Simulation summary

Calculations on BiInSn (Cm, No. 8) with PBEsol yield a theoretical band gap of 0.00 eV.
Calculations on Cd4MgHgBe2Te8 (Imm2) (+1.2% shear strain between [001] and [010]) with HSE06 yield a mean electron mass of 0.13 m_e.